zincblende MgSe, gap: G0W0, wavelength: 589, thickness: 500 / r2SCAN+rVV10 with independent particles and G0W0's gap, at long wavelengths / static refractive index in the independent-particle approximation: 1.99 / independent-particle birefringence Δn in the long-wavelength limit: 0.000; vs expt.: MgSe (phase not stated): refractive index 2.42 (at 589 nm)
rhombohedral Be₇BP₃ (R3m, No. 160) / r2SCAN+rVV10 / magnetic moment: 0.00 μB/atom
α-Na2S2 (P-62m) / DFT (r2SCAN) / mass per unit volume: 2.05 g/cm3 / E_hull (compound itself excluded from the hull): -13 meV atom⁻¹ / cohesive energy Ec: 3.02 eV/atom; vs expt.: density 2.01 g/cm³ (α, Na2O2 type)
LiYSiSe4 (P21) / an optimally tuned hybrid (PBE-based, with a spin-orbit correction) / computed energy difference ΔEg between the smallest direct and fundamental band gaps using the optimally tuned (OT) hybrid: 0.21 eV
tetragonal FeMn₂O₄Br (P4/nmm, No. 129) / DFT-PBE / magnetic moment: 0.62 μB/atom
tetragonal Rh₂Ru₄Li₃Si₃ (I4/mmm, No. 139) / DFT (r2SCAN) / formation energy: -0.52 eV/atom
cubic NpCeO₄ (Fd3̄m, No. 227) / r2SCAN+U / mass per unit volume: 9.14 g/cm3 / E_hull (compound itself excluded from the hull): 1 meV atom⁻¹
triclinic ArCsZnCl₃ (P1̄, No. 2) / DFT (r2SCAN) / volume per atom: 32.3 Å3/atom
monoclinic Al₂RbF₇ (P2/m, No. 10) / PBE0 / volume per atom: 14.9 Å3/atom
GdPaIr4 (F-43m) / DFT (r2SCAN) / B0: 231 GPa
triclinic TaK₃Se₆ (P1, No. 1) / DFT (r2SCAN) / mass per unit volume: 3.93 g/cm3 / E_hull (compound itself excluded from the hull): 30 meV atom⁻¹ / cohesive energy Ec: 3.59 eV/atom
CsLuSe2 (P63/mmc) / DFT-PBE / magnetic moment: 0.00 μB/atom
monoclinic GdPbCsS₄ (P2₁, No. 4) / r2SCAN+rVV10 / computed VBM–CBM gap: 1.65 eV
tetragonal BaK₂SiO₄ (I4/mcm, No. 140) / DFT (r2SCAN) / computed lowest direct bandgap: 2.63 eV
monoclinic Cr₃FeLi₄O₈ (C2/m, No. 12) / r2SCAN+U / formation energy: -2.29 eV/atom
LiFe2F6 (C2) / r2SCAN+U / computed VBM–CBM gap: 0.79 eV
hexagonal Ir₅Y (P6/mmm, No. 191) / DFT (r2SCAN) / B0: 255 GPa
cubic CoCs₂F₆ (Fm3̄m, No. 225) / DFT (r2SCAN) / maximum on-site magnetic moment: 0.83 μ_B / magnetization: 0.07 T / energy of the lowest non-ferromagnetic order relative to the ferromagnetic state: 4 meV per magnetic atom
Ca2AsI (R-3m) / DD-RSH-CAM with spin-orbit coupling / computed VBM–CBM gap: 2.54 eV
monoclinic Rh₅Ta₄Si₃ (Pm, No. 6), spin-unpolarized / DFT-PBE / mass per unit volume: 12.12 g/cm3 / cohesive energy Ec: 6.89 eV/atom / N(EF): 0.62 per eV per atom
monoclinic VFeLa₂O₆ (P2₁/c, No. 14) / r2SCAN+U / magnetic moment: 0.30 μB/atom
monoclinic OsFe₃Li₂O₈ (Cc, No. 9) / r2SCAN+U / computed VBM–CBM gap: 1.33 eV
tetragonal BeMnSrAs₂ (P4/nmm, No. 129) / r2SCAN+rVV10 / magnetic moment: 0.00 μB/atom
rhombohedral CrCsF₆ (R3m, No. 160) / r2SCAN+U (remark: the magnetic order is undecided) / maximum on-site magnetic moment: 0.86 μ_B / magnetization: 0.06 T / energy of the lowest non-ferromagnetic order relative to the ferromagnetic state: 0.0 meV per magnetic atom